Computed values

rev-vdW-DF2 gives the reaction RuCl(CO)* → RuCl* + CO* on Al/Ru-terminated RuAl(110) (remark: the barrier may be too low, as DFT didn't follow the whole path; an earlier saddle may be higher) a length of the breaking Ru-C bond in the transition state of 2.66 Å, a modulus of the imaginary harmonic frequency of the transition structure on a rigid slab of 47 cm^-1, a net Bader charge of the adsorbate at the transition state of -1.03 e and a ΔZPE‡ (forward) of 0.00 eV.
HSE06-D3(BJ)//r²SCAN+rVV10 gives the reaction N-Zr(C5H5)(NMe2)2* + NH3 + NH3 → N-Zr(C5H5)(NH2)(NMe2)* + HNMe2 + NH3 (co-reactant's ligand exchange; following N-H* + ZrCp(NMe2)3 → N-Zr(C5H5)(NMe2)2* + HNMe2; the grafted Zr is bonded to one NH of the surface) on β-Si₃N₄(0001) terminated with 6.0 NH₂ and 6.0 NH groups per nm² (1.50 nm² cell) (remark: r2SCAN+rVV10 missed its lab check on barriers) an energy barrier relative to the adsorbed reactants of 0.76 eV, a ΔE‡ relative to separated reactants of 0.18 eV, an activation barrier for the reverse reaction, starting from the adsorbed products of 0.48 eV and an overall barrier for reaction and desorption, taken as the largest uphill energy difference from any earlier to any later state of 0.79 eV.
ωB97M-V//ωB97X-D3(BJ) gives the initial complex formed between Ta(CH₃)₃Cl₂ and CH₃SH in the gas phase before protolytic cleavage to Ta(CH₃S)(CH₃)₂Cl₂ and CH₄ (singlet) (remark: not checked against measurements) a relative enthalpy ΔH at 298 K (isolated reactants taken as zero) of -24.2 kJ/mol.
r2SCAN predicts that the Fe-Ge pair (Fe(Ga)–Ge(Ga)) in monoclinic gallium(III) oxide (in its lowest form at each charge) (remark: the supercell may bias an open shell's anisotropy; not checked against measurements) has a rate of change of formation energy with (001) in-plane biaxial tensile strain at charge 0 of -73 meV/% and a slope of defect formation energy vs. axial tensile strain, uniaxial stress in the [100] direction, q = 0 of -15 meV/%.
r²SCAN+rVV10 predicts that the band of the antisymmetric Si-C stretch of CH3 bonded to Si (mixed with the rock of CH3 bonded to Si; 2 modes per cell) at the reacting site after the step O-H* + SiMe3(NMe2) → O-SiMe3* + HNMe2 on (111)-oriented bixbyite Y₂O₃ with a hydroxylated surface (bridging OH: 3.1 nm⁻²) (1.9 nm² cell) (remark: the product may have lower forms) has a mean bond distance of the stretching bonds of 1.876 Å, a Cartesian IFC between the bonded atoms in the bond direction of 14.1 eV/Å² and a proportion of the band due to the named motion of 55 %.
RPBE ΔSCF on r²SCAN+rVV10 geometries gives an O atom (bonded to H, and to Ta of the surface) of intact adsorbed OH on bare cubic TaN(100), distorted (coverage 0.65 per nm²) (remark: its lab check passed, but had no case like this; the thin slab distorts; the surface is metastable, as it has a lower form; the slab is probably too thin, so it may be 0.4 eV off) an O 1s binding energy (referenced to the Fermi level, calibrated to one measured line) of 531.36 eV.
r2SCAN gives the vacancy-F pair (V(Ge)–Fᵢ) in germanium (net spin 2 μB at charge -1 and 1 μB at charge -2) (remark: the spin is unsure; a lower electronic state was found; from an extrapolated curve; such values missed their lab check) a structural relaxation energy of the q = -2 state from the atomic positions of the q = -1 state of 0.11 eV and a HR factor, q = -2, starting at the q = -1 geometry of 12.
r²SCAN+rVV10//rev-vdW-DF2 predicts that the reaction CuH* + H* → Cu* + H2* on Al/Cu-terminated η2-CuAl(001) (axes b < c < a) (remark: the same calculation in rev-vdW-DF2 missed its lab check; the saddle is only one stage's, and another may be higher; a lower minimum lies just before the saddle; DFT didn't follow the whole path; the top lies below the separated reactants or products) has an E_TS − E_IS, with the reactants adsorbed separately as the initial state of 0.82 eV.